{"formula": "reaction FeI₂(CO)(g) → FeI₂(g) + CO(g)", "xc": "r²SCAN-D4//ωB97X-D3(BJ)", "remark": "not checked against measurements", "bond dissociation energy at 0 K [eV]": 0.88}
{"formula": "reaction ZrHF₂(g) → ZrF₂(g) + H(g)", "xc": "PBE0-D3(BJ)//ωB97X-D3(BJ)", "remark": "not checked against measurements; a ground state's spin is unsure", "bond dissociation energy at 0 K [eV]": 3.08}
{"formula": "the gas-phase dissociation SiMe2(OMe)2 → SiMe2(OMe) + OCH3", "xc": "PBE0-D3(BJ)//ωB97X-D3(BJ)", "remark": "not checked against measurements", "bond dissociation energy at 0 K [eV]": 4.88}
{"formula": "the gas-phase dissociation CoH2Cl → CoH2 + Cl", "xc": "ωB97M-V//ωB97X-D3(BJ)", "remark": "not checked against measurements; a ground state's spin is unsure; a species has a lower, rearranged form", "bond dissociation energy at 0 K [eV]": 2.27}
{"formula": "gas-phase dissociation CuCp(PMe3) → CuCp + PMe3", "xc": "B2GP-PLYP-D3(BJ)//ωB97X-D3(BJ)", "remark": "not checked against measurements", "bond dissociation energy at 0 K [eV]": 2.43}
{"formula": "gas-phase dissociation SiMe2Ph → SiMe2 + Ph", "xc": "r²SCAN-D4//ωB97X-D3(BJ)", "remark": "not checked against measurements", "bond dissociation energy at 0 K [eV]": 3.29}
{"formula": "the gas-phase dissociation RuMe(CO)2 → Ru(CO)2 + CH3", "xc": "r²SCAN-D4//ωB97X-D3(BJ)", "remark": "not checked against measurements", "bond dissociation energy at 0 K [eV]": 2.14}
{"formula": "reaction TaO(OH)₃(g) → Ta(OH)₃(g) + O(g)", "xc": "PBE0-D3(BJ)//ωB97X-D3(BJ)", "remark": "not checked against measurements", "bond dissociation energy at 0 K [eV]": 8.02}
{"formula": "the gas-phase dissociation MoO2MeCl → MoO2Me + Cl", "xc": "B2GP-PLYP-D3(BJ)//ωB97X-D3(BJ)", "remark": "not checked against measurements", "bond dissociation energy at 0 K [eV]": 4.65}
{"formula": "the gas-phase dissociation AlCpMe2 → AlCpMe + CH3", "xc": "ωB97M-V//ωB97X-D3(BJ)", "remark": "not checked against measurements", "bond dissociation energy at 0 K [eV]": 3.39}
{"formula": "the gas-phase dissociation SiHMe(OEt)2 → SiMe(OEt)2 + H", "xc": "ωB97M-V//ωB97X-D3(BJ)", "remark": "not checked against measurements", "bond dissociation energy at 0 K [eV]": 4.11}
{"formula": "the gas-phase dissociation SiFCl2Br → SiCl2Br + F", "xc": "CCSD(T)//ωB97X-D3(BJ)", "remark": "not checked against measurements", "bond dissociation energy at 0 K [eV]": 6.60}
{"formula": "the gas-phase dissociation Ta(NtBu)(NEtMe) → Ta(NEtMe) + NtBu", "xc": "r²SCAN-D4//ωB97X-D3(BJ)", "remark": "not checked against measurements", "bond dissociation energy at 0 K [eV]": 5.79}
{"formula": "the gas-phase dissociation Si(NH2)4 → Si(NH2)3 + NH2", "xc": "PBE0-D3(BJ)//ωB97X-D3(BJ)", "remark": "not checked against measurements", "bond dissociation energy at 0 K [eV]": 4.64}
{"formula": "the gas-phase dissociation HfCl4(AsH3) → HfCl4 + AsH3", "xc": "ωB97M-V//ωB97X-D3(BJ)", "remark": "not checked against measurements", "bond dissociation energy at 0 K [eV]": 0.27}
{"formula": "the gas-phase dissociation Ir(MeCp) → Ir + MeCp", "xc": "PBE0-D3(BJ)//ωB97X-D3(BJ)", "remark": "not checked against measurements; includes a large, rough spin-orbit shift", "bond dissociation energy at 0 K [eV]": 2.84}
{"formula": "reaction SeI₃(g) → SeI₂(g) + I(g)", "xc": "PBE0-D3(BJ)//ωB97X-D3(BJ)", "remark": "not checked against measurements", "bond dissociation energy at 0 K [eV]": 0.58}
{"formula": "the gas-phase dissociation Lu(OH)3 → Lu(OH)2 + OH", "xc": "r²SCAN-D4//ωB97X-D3(BJ)", "remark": "not checked against measurements", "bond dissociation energy at 0 K [eV]": 5.02}
{"formula": "gas-phase dissociation SnMe3(GeH3) → SnMe3 + GeH3", "xc": "PBE0-D3(BJ)//ωB97X-D3(BJ)", "remark": "not checked against measurements", "bond dissociation energy at 0 K [eV]": 2.77}
{"formula": "gas-phase dissociation 4-ClC6H4NH2 → C6H5ClN (SMILES [NH]c1ccc(Cl)cc1) + H", "case": "parent molecule: 4-chloroaniline", "xc": "B2GP-PLYP-D3(BJ)//ωB97X-D3(BJ)", "remark": "not checked against measurements; spin-contaminated", "bond dissociation energy at 0 K [eV]": 3.98}
{"formula": "the gas-phase dissociation Hhfac → CF3C(O)CHC(CF2)OH + F", "case": "parent molecule: hexafluoroacetylacetone (enol)", "xc": "r²SCAN-D4//ωB97X-D3(BJ)", "remark": "not checked against measurements", "bond dissociation energy at 0 K [eV]": 4.60}
{"formula": "reaction Co(CO)₂(g) → Co(CO)(g) + CO(g)", "xc": "B2GP-PLYP-D3(BJ)//ωB97X-D3(BJ)", "remark": "not checked against measurements; the double hybrid and the other functionals disagree; spin-contaminated", "bond dissociation energy at 0 K [eV]": 2.83}
{"formula": "reaction IrBr(CO)(g) → IrBr(g) + CO(g)", "xc": "PBE0-D3(BJ)//ωB97X-D3(BJ)", "remark": "not checked against measurements", "bond dissociation energy at 0 K [eV]": 2.78}
{"formula": "reaction WO₂H(g) → W(O)H(g) + O(g)", "xc": "PBE0-D3(BJ)//ωB97X-D3(BJ)", "remark": "not checked against measurements", "bond dissociation energy at 0 K [eV]": 7.17}